perovskite KMgF3 / DFT (r2SCAN) / shear modulus G 51 GPa / elastic modulus (E) 127 GPa; vs experimental value: shear modulus 48.86 GPa (perovskite, single crystal, 298 K, Hill average of single-crystal constants, ultrasonic pulse)
CuPN2 (R-3m) / DFT (r2SCAN) / shear modulus G 147 GPa / elastic modulus (E) 369 GPa
cubic CsPbF3 / DFT (r2SCAN) / shear modulus G 18 GPa / elastic modulus (E) 48 GPa
Sr2Pd6Sb (C2/m) / DFT (r2SCAN) / shear modulus G 28 GPa / elastic modulus (E) 77 GPa